{"formula": "Ge3Si11", "sg": "Cm", "case": "neutral Ge vacancy (site 1 of 3), 56-atom cell, Ge-rich", "xc": "DFT-PBEsol", "energy of formation [eV]": 3.25}
{"formula": "(010)-oriented monoclinic ordered Ga0.75Al0.25P0.75As0.25 surface", "sg": "Cm, No. 8", "case": "5.9 Å film", "xc": "DFT (LDA)", "remark": "doubtful: it includes the strain energy of another functional's geometry", "surface energy σ [J/m²]": 0.99}
{"formula": "Hf2ZrTiO8", "sg": "I-42m", "xc": "hybrid DFT (HSE06)", "remark": "doubtful: it includes the strain energy of another functional's geometry", "enthalpy of mixing ΔH_mix from the I-42m end members Hf3ZrO8 and ZrTi3O8 [meV/atom]": -28.92}
{"formula": "tetragonal Si3C", "sg": "P-4m2, No. 115", "xc": "DFT-PBEsol", "volume [Å³/atom]": 14.6}